First-principles data

| Crystal | Symmetry | System | Method | Volume [Å³ per atom] |
|---|---|---|---|---|
| tetragonal CaIrCoSi2 (calcium iridium cobalt silicide) | I-4m2, no. 119 | - | HSE06 | 15.7 |
| CSi3 | Cm | - | HISS | 14.3 |
| triclinic GePb2Si2C4Sn | P1, no. 1 | -0.5% uniaxial strain along [001] | PET-MAD-S 1.6 (machine-learned potential) | 16.2 |
| Ni5GaAs | P4/mmm | - | optB86b-vdW | 12.1 |